Simulation summary

* Ag3Au3In2 (Pmm2, orthorhombic): optB88-vdW density of states within about 0.4 eV of the Fermi energy 0.289 states/eV per atom
* P-AuBr, sheet, 2 monolayers: LDA VBM depth below vacuum 5.5 eV
* Pd6Si2Ge (P3), neutral Pd vacancy (4-fold site), 27-atom cell: LDA density of states within about 0.4 eV of the Fermi energy 0.233 states/eV per atom
* InAlPAs (Pmn21): SevenNet-0 (machine-learned potential) G_VRH 26.38 GPa, Young's modulus (Voigt–Reuss–Hill average) 69.44 GPa
* CaCuP (P63/mmc, hexagonal), (11-20) facet, film thickness 6.0 Å: optB88-vdW (remark: doubtful: it includes the strain energy of another functional's geometry) surface energy γ 1.4 J m-2
* A15 Nb3Al (Pm-3n, cubic): r2SCAN density of states within about 0.4 eV of the Fermi energy 1.203 states/eV per atom
* HfTaN2 (P-6m2, hexagonal), (11-20) facet, film thickness 4.5 Å: r2SCAN (remark: doubtful: it includes the strain energy of another functional's geometry) surface energy γ 2.6 J m-2
* SnGeO4, sheet: PBE calculated energy gap 3.0 eV
* Al3GaP4 (P-43m, cubic): GFN1-xTB (tight binding) atomic volume 22 Å³ per atom
* H5P3O10 (P-1, triclinic): rev-vdW-DF2 atomic volume 9 Å³ per atom
* Sn2SeS3 (R-3m), Cl substituting for S, 1 in 12: PBE calculated maximum gap around the Fermi energy 0.692 eV, calculated energy of the lowest unoccupied state relative to the highest occupied state 0.000 eV
* Ge2SSe3, neutral Se vacancy (site 3 of 3) in a sheet, 36-atom cell, from the pure elements: SevenNet-0 (machine-learned potential) defect formation enthalpy ΔHf 0.0 eV
* ZrNbCN (P3m1, trigonal), (11-20) facet, film thickness 4.7 Å: PBE density of states within about 0.2 eV of the Fermi energy 0.746 states/eV per atom
* MgIn3 (Pm-3m, cubic), (111) facet, film thickness 5.4 Å: PBE surface energy γ 0.4 J m-2
* HfZrSi2, (100) film, thickness t ≈ 11 Å (ordered-cell indices), Sc substitution at the outermost Zr sites: PBE work function Φ 3.5 eV
* Bi2Pd (I4/mmm, tetragonal), Sn_Bi, -1.2% (001) epitaxial strain, dopant fraction 1/18: r2SCAN+D3(BJ)-ATM energy of substitution -0.2 eV